Computed values

Within r2SCAN, a pair of substitutional Cl and S atoms on the Cu sublattice of Cu [Fm-3m] (108-site supercell, 3.03 Å apart, on lattice sites 2.53 Å apart, sharing no host neighbours) is found to have a minimum S-Cu distance of 2.31 Å and an offset Δr(S) from the lattice site of 0.29 Å.